First-principles data

monoclinic TaNb₂O₆(301̄) surface [P2₁/c, no. 14] / DFT-r2SCAN / ionization potential 4.36 eV
CuCd2GaTe4 [I-42m], (102) surface / r2SCAN+rVV10 / ionization potential 5.03 eV
tetragonal Cs₂MgSnSe₂S₂(110) surface [P4̄2₁m, no. 113] / r2SCAN+rVV10 / ionization potential 3.59 eV
orthorhombic Ac₂HfS₅(001) surface [Pnma, no. 62] / DFT-r2SCAN / ionization potential 6.22 eV